Computed values

According to r²SCAN+U fit to orders, KCoO$_{2}$ (I$\bar{4}$2d) (transition: Néel) has a paramagnetic Curie temperature θ$_{p}$ by total-energy mapping of magnetic orders of -1366 K, a spin-wave bandwidth (total-energy mapping method) of 146 meV and a magnon speed from a fit to the energies of magnetic configurations of 47.5 km s⁻¹.